Computed values

crystal	symmetry	system	theory	spin density integrated over the atom's Voronoi cell [electrons]	net s-electron spin within the atom's projector augmented-wave sphere [electrons]	p-orbital spin population in the atom's PAW sphere [electrons]	d-orbital spin population in the atom's PAW sphere [electrons]
diamond cubic Si	Fd-3m	interstitial C next to interstitial C, charge -1, spin 1/2, about Cs symmetry, nucleus: Si with 1 C at 1.79 Å and 3 Si at 2.33 to 2.38 Å, 1.79 Å from the atom with the most spin	HSE06	0.014	-0.004	-0.011	0.013